According to RPBE//rev-vdW-DF2, the reaction Ru(dmbd)(CO)3* → Ru(dmbd)(CO)2* + CO* on Ru(0001) precovered with 0.6 dmbd per nm² (1.59 nm² cell, dmbd: 2,3-dimethylbutadiene) has an energy of the transition state relative to the gas-phase reactant of -0.80 eV and an energy of the transition state less that on the clean surface, both relative to the gas of 0.15 eV.

At the HSE06-D3(BJ)//r²SCAN+rVV10 level, the reaction O-H* + (O)2InMe* → (O)3In* + CH4 (later ligand exchange; following O-H* + InMe3 → O-InMe2* + CH4 and then O-H* + O-InMe2* → (O)2InMe* + CH4; the grafted In is bonded to two O of the surface) on amorphous SiO2 with 4.1 OH per nm² (1.45 nm² cell) (remark: not checked against measurements; may be largely strain; one patch of a glass that a learned potential made) shows a reaction energy (to the separated products) of 0.58 eV.

At the B3LYP-D4/C-PCM with no outer waters level, [Zn(NH$_{3}$)(OH)(H$_{2}$O)$_{3}$]+ in aqueous media (singlet, trigonal-bipyramidal structure) shows a O-H bond length of the most positive H of 0.971 Å, a zero-point energy of 322.0 kJ/mol and a coordination number of Zn of 5.

At the DFT-HSE06 level, a Na$_{Li}$ center in ferroelectric lithium tantalate (remark: this charge state isn't settled) shows a distance from the Na atom to its nearest neighbour, O (charge +4) of 2.13 Å, a displacement of the Na atom from the lattice site (charge +4) of 1.14 Å, a distance from the Na atom to its nearest neighbour, O (charge +3) of 2.12 Å, a displacement of the Na atom from the lattice site (charge +3) of 0.89 Å, a distance from the Na atom to its nearest neighbour, O (charge 0) of 2.16 Å and a displacement of the Na atom from the lattice site (charge 0) of 0.13 Å.

At the DFT-PBEsol level, rock-salt lanthanum antimonide (r2SCAN lattice parameters and atomic positions) (remark: without dispersion, so weakly bound layers or chains may lie too far apart) shows a mean Fermi velocity of 4.87 ×10⁵ m/s.

According to optB88-vdW//r²SCAN+rVV10, the reaction Hf(NEtMe)4 → HfC12H32N4(H)* (in which the surface's O-H bond parts, with what it took from the surface in brackets; Hf(NEtMe)4 = tetrakis(ethylmethylamido)hafnium) at a full inhibitor layer of acetic acid (bound by AcOH + OH* → C2H3O2* + H2O; 6.7 per nm²), less one molecule per cell, on a-HfO$_{2}$ with a surface OH coverage of 6.7 per nm² (supercell area of 1.19 nm²) (remark: not checked against measurements; one patch of a glass that a learned potential made) has a transition-state energy (relative to the separated reactants) of -0.28 eV, a shift of the transition-state energy by the inhibitor (inhibited less uninhibited surface, each at its best site) of 1.45 eV and a reaction energy (from the separated reactants to the adsorbed products) of -1.92 eV.

According to DD-r²SCAN, a Hf$_{i}$ center in c-silicon (total magnetization (μB): 3 for q = +1, 2 for q = 0) (remark: the spin is unsure; such values missed their lab check) has a relaxation energy (charge +1, from the geometry of charge 0) of 0.06 eV, a Huang Rhys factor (charge +1, from the geometry of charge 0) of 2.0, an effective phonon energy (charge +1, along the +1/0 configuration coordinate) of 28 meV, a relaxation energy (charge 0, from the geometry of charge +1) of 0.05 eV, a Huang Rhys factor (charge 0, from the geometry of charge +1) of 1.9 and an effective phonon energy (charge 0, along the +1/0 configuration coordinate) of 28 meV.

According to LAK on r²SCAN geometries, an O atom (bonded to 1 Ga and 2 Zn at 1.80 to 1.91 Å) in amorphous Ga-Zn mixed oxide with a molar Ga-to-Zn ratio of 1:5 (undefected host, quenched structure no. 1) (remark: such values missed their lab check; a learned potential made the glass; the sign means little, as η is near 1) has a quadrupole coupling C_Q of ¹⁷O of -2.35 MHz.

At the PBE0-D3(BJ)//ωB97X-D3(BJ) level, the gas-phase dissociative ionization e⁻ + Ta(CH2Ph)Cl4 → TaCl4 + CH2Ph⁺ + 2 e⁻ (remark: not checked against measurements) shows a thermochemical threshold energy at 0 K of 9.26 eV.

At the LAK + Boltzmann transport with a constant mean free path level, La$_{2}$Ir$_{3}$Ge$_{5}$ (#72) (r2SCAN-relaxed structure, c < a < b) (remark: the same calculation in r2SCAN missed its lab check) shows an ordinary weak-field Hall coefficient at 295 K (negative if electron-like) (field along a) of 3.08 ×10⁻¹⁰ m³/C, an ordinary weak-field Hall coefficient at 295 K (negative if electron-like) (field along b) of -6.57 ×10⁻¹⁰ m³/C, an ordinary weak-field Hall coefficient at 295 K (negative if electron-like) (field along c) of 11.1 ×10⁻¹⁰ m³/C and an ordinary weak-field Hall coefficient at 295 K (negative if electron-like) (averaged over directions) of 2.52 ×10⁻¹⁰ m³/C.

At the r²SCAN + Landauer transport level, the Σ21 (4-21)[11-2] symmetric tilt grain boundary in fluorite CoSi2 (remark: this method missed its lab check on pure metals' clean boundaries; may depend on the cell's size) shows a specific resistance of 1.72 fΩ m², a mean electron reflection probability of 58.0 % and a Landauer conductance per area of 0.3376 ×10¹⁵ S/m².

According to DFT-r2SCAN, Re segregated to the coincidence interface between Mo(110) and TiN(001) (on the most open Mo position, 1 solute per 0.84 nm², 12:10 surface-cell ratio, 26.2° in-plane rotation, TiN under -1.9% and -4.1% strain) (remark: not checked against measurements; an idealized interface, with no sites tried inside the TiN) has a segregation energy from a substitutional site in bulk Mo (negative if bound) of 0.14 eV.

According to scalar-relativistic r²SCAN, an isolated pair of neutral Na and Rb atoms (lowest electronic state found, positive if the Rb end is positive) has a dipole moment (0.2 Å apart) of -0.17 D, a dipole moment (0.25 Å apart) of 0.13 D, a dipole moment (0.3 Å apart) of 2.35 D, a dipole moment (0.35 Å apart) of 2.80 D, a dipole moment (0.4 Å apart) of 3.18 D and a dipole moment (0.45 Å apart) of 3.39 D.

According to scalar-relativistic Hartree-Fock, the iridium–gold neutral-atom pair in isolation (zero of energy at infinitely separated atoms, lowest electronic state obtained) (remark: not checked against measurements; lacks spin-orbit coupling, which matters here) has an interaction energy (1.2 Å apart) of 133.8 eV, an interaction energy (1.3 Å apart) of 87.19 eV, an interaction energy (1.4 Å apart) of 57.12 eV, an interaction energy (1.5 Å apart) of 37.65 eV, an interaction energy (1.6 Å apart) of 24.76 eV and an interaction energy (1.8 Å apart) of 10.30 eV.

At the DD-RSH-CAM level, a H$_{i}$ center in GeAsSe (#52) shows a distance from the H atom to its nearest neighbour, As (charge +1) of 1.51 Å and a distance from the H atom to its nearest neighbour, As (charge -1) of 1.56 Å.

At the r²SCAN+rVV10 level, the reaction H* + H* → H2(g) (recombinative desorption) at neighbouring atoms of two dimers in one row (Si-H and Si-H) on H-covered Si(001)-2×1, with one Ge atom just under the site (2.36 nm² cell) (remark: this method missed its lab check on barriers) shows an activation barrier of 2.33 eV, a reverse barrier (from the adsorbed products) of 0.05 eV and an overall barrier (largest rise from any state to a later one, desorption included) of 2.33 eV.